{"compound": "the reaction HN(CH3)2* → CH3NHCH2* + H* on Si-terminated MnP-type RhSi(011) (axes b < a < c)", "method": "r2SCAN+rVV10//rev-vdW-DF2", "remark": "not checked against measurements", "energy change of the surface reaction, each species adsorbed on its own [eV]": 0.56}